First-principles data

Calculations on lanthanum hopping between interstitial positions in zincblende ZnS (space group F-43m) (path: the lowest for long-range travel, charge +3) with r2SCAN (remark: not checked against measurements) yield an E_m(ΔV/V_0 = +1.5%, hydrostatic strain) of 0.876 eV, an E_m at -2% biaxial (001) in-plane strain, most favourable orientation of 0.905 eV and a diffusion barrier for the most favourable orientation under uniaxial [110] loading, strain -1% of 0.905 eV.